Computed values

1. Ag (111) bonded to Nb₂O₅ (110) (B-type pentoxide type): r²SCAN+rVV10 film–substrate separation 2.25 Å
2. P4/nmm LiOH (001)/P4/nmm LaCuOS (001) heterostructure: r²SCAN+rVV10 with HSE06 band edges ΔE_v (LiOH relative to LaCuOS) -2.96 eV, ΔE_c (LiOH relative to LaCuOS) 0.367 eV